| compound | symmetry | functional | result |
|---|---|---|---|
| PbAgAsTe3 | P21/m | r2SCAN+rVV10 | energy above hull (E_hull) 44 meV/atom; energy of cohesion 2.95 eV/atom; density ρ 7.46 g/cc; heat of formation with spin-orbit effects included -0.114 eV/atom |
| C6H4CdN4S2 | P21/m | r2SCAN+rVV10 | calculated bandgap energy 2.76 eV |
| In2RhMgBa | P4/mmm | r2SCAN | magnetic moment 0.14 μB/atom |
| Fe2H3P3O9 | P63/m | r2SCAN+U | calculated minimum vertical gap between the valence and conduction bands 3.11 eV |
| C3H5NO | P21/c | r2SCAN+rVV10 | mean atoms-in-molecules (AIM) basin volume for C 10.1 Å³; mean atoms-in-molecules (AIM) basin volume for H 5.1 Å³; mean atoms-in-molecules (AIM) basin volume for O 16.7 Å³; mean atoms-in-molecules (AIM) basin volume for N 17.6 Å³ |
| Y3IrIn5 | P-62m | r2SCAN | wavelength of the reflectance dip 520 nm; reflectivity at the bottom of the spectral dip 46 % |
| La2PdCuGe4 | Amm2 | r2SCAN | La 5d projected DOS at the Fermi level (states/eV per La atom) 0.39; La 4f projected DOS at the Fermi level (states/eV per La atom) 0.083; Pd 4d projected DOS at the Fermi level (states/eV per Pd atom) 0.24; Cu 3d projected DOS at the Fermi level (states/eV per Cu atom) 0.12; Ge 4s projected DOS at the Fermi level (states/eV per Ge atom) 0.051; Ge 4p projected DOS at the Fermi level (states/eV per Ge atom) 0.26 |
| Pt2Pd4Mg2B | I4/mmm | r2SCAN | mean atoms-in-molecules (AIM) basin volume for Mg 5.5 Å³; mean atoms-in-molecules (AIM) basin volume for Pd 18.0 Å³; mean atoms-in-molecules (AIM) basin volume for Pt 21.2 Å³; mean atoms-in-molecules (AIM) basin volume for B 5.3 Å³ |
| AlCo4Hf | F-43m | r2SCAN | calculated bandgap energy 0.00 eV |
| La2Co3NiSi4 | P-4m2 | r2SCAN | V/N 16.3 A^3/atom |
| Pd2SmGe2 | I4/mmm | r2SCAN | unscreened Drude ħω_p 5.47 eV; lowest of the three principal unscreened plasma energies 4.66 eV; ħω of the lowest plasmon 14.81 eV; Q_LSP (−ε′/ε″) at 633 nm 0.40; total solar absorptance of an opaque surface 42 %; fraction of daylight transmitted by a 10-nm-thick film 46 % |
| Al4Ga3Ta2 | C2/m | r2SCAN | N(EF) with SOC 0.34 per eV per atom |
| Ru6Ta2C | Fm-3m | r2SCAN | DOS at EF 0.46 per eV per atom |
| Ga3Pd8La3 | C2/m | r2SCAN | mean atoms-in-molecules (AIM) basin volume for La 20.7 Å³; mean atoms-in-molecules (AIM) basin volume for Pd 20.2 Å³; mean atoms-in-molecules (AIM) basin volume for Ga 15.1 Å³ |
| Al2Ti4ON | P-3m1 | r2SCAN | mean imaginary dielectric constant ε₂ due to interband transitions at wavelengths of 800 to 2500 nm 29 |
| Mo2Ba2N5 | C2/m | r2SCAN | C46 15.0 GPa |